First-principles data

Compound	Symmetry	Functional	Result
ordered Ga0.5Al0.5S	P-6m2	rVV10	bulk elastic modulus 36 GPa
Ni2Si2TaTi	Amm2	DFT-HSE06	formation enthalpy -0.38 eV/atom